* Cd2Os(CN)6 (space group P-31m): HSE06 hybrid DFT electronic permittivity 3.60, refractive index 1.90, birefringence 0.132, reflectance below the gap 0.096, electronic polarisability 25.7 Å³ per formula unit
* epsilon-VO(PO4) (space group Cc): r2SCAN meta-GGA electronic permittivity 4.25, ionic permittivity 7.92, refractive index 2.06, birefringence 0.163, reflectance below the gap 0.120, electronic polarisability 10.2 Å³ per formula unit
* Cr2(CN2)3 (space group R-3c): r2SCAN and HSE06 electronic permittivity 5.59, ionic permittivity 4.32, refractive index 2.37, birefringence 1.058, reflectance below the gap 0.165, electronic polarisability 17.6 Å³ per formula unit
* Sr2Cu(AsO4)2 (space group C2/m): r2SCAN and HSE06 electronic permittivity 2.82, ionic permittivity 4.76, refractive index 1.68, birefringence 0.075, reflectance below the gap 0.064, electronic polarisability 18.0 Å³ per formula unit
* Sr2AuRhO6 (space group C2/m): PBEsol+U electronic permittivity 9.58, ionic permittivity 8.48, refractive index 3.09, birefringence 0.726, reflectance below the gap 0.262, electronic polarisability 24.0 Å³ per formula unit
* Mg7Mn5O12 (space group P3m1): r2SCAN+U and HSE06 electronic permittivity 3.62, ionic permittivity 10.3, refractive index 1.90, birefringence 0.024, reflectance below the gap 0.097, electronic polarisability 26.7 Å³ per formula unit
* RhPO4 (space group Imma): r2SCAN meta-GGA electronic permittivity 4.64, ionic permittivity 2.18, refractive index 2.15, birefringence 0.051, reflectance below the gap 0.134, electronic polarisability 9.59 Å³ per formula unit
* Ni3TeO6 (space group R3): HSE06 hybrid DFT electronic permittivity 4.34, refractive index 2.08, birefringence 0.001, reflectance below the gap 0.124, electronic polarisability 13.1 Å³ per formula unit